Computed values

Compound, Symmetry, System, Theory, Remark, Calculated smallest direct gap [eV], measured
GeSi5, "I-4m2, #119", 2 GPa, DFT (r2SCAN), -, 0.757, -
GaCl2I, P-1, at 2 GPa, rVV10, -, 2.580, -
rock salt magnesium selenide, "Fm-3m, #225", -2.25% uniaxial strain parallel to [111], hybrid DFT (HSE06), -, 3.459, "unstrained MgSe (zincblende, F-43m): band gap 4.0 eV"
Na2LiAg3C6, "R32, #155", "[11-20] axis strained by +2.25%, remaining dimensions unchanged", hybrid DFT (HSE06), -, 3.526, -
AgTlSSe, "I2_12_12_1, #24", -, hybrid DFT (HSE06), -, 0.209, -
Be2HgZn3Te6, P3m1, -, DFT (r2SCAN), -, 1.107, -
CaMg5As4, P-3m1, -1.5% biaxial strain in the (10-10) plane, DFT (r2SCAN), -, 1.952, -
HfPbGe2O8, "C2/m, #12", -, SOGGA11-X, -, 4.775, -
HgCd3S2Se2, R3m, -, DSH, -, 1.404, -
Mg4ZnS3Se2, "R3m, #160", (0001) in-plane biaxial strain of +0.5%, hybrid DFT (HSE06), -, 3.248, -
HfZr2TiO8, Cmm2, -, GW (G0W0 from HSE06), -, 4.912, -
CsMg2Zn2As3, "Pmmm, #47", -, DFT (r2SCAN), -, 1.115, -
CdIn2SnO6, R-3, -, DFT (r2SCAN), -, 1.532, -
LaAgCdSb2, P3m1, at 3 GPa, MN15-L, doubtful: the gap is so narrow that the bands may be crossed or inverted, 0.710, -
Zn2HfSiO6, "R3, #146", -, RS-DDH, -, 6.031, -
hexagonal chromium disilicide, -, -, WC, -, 0.535, smallest direct gap 0.67 eV (optical absorption)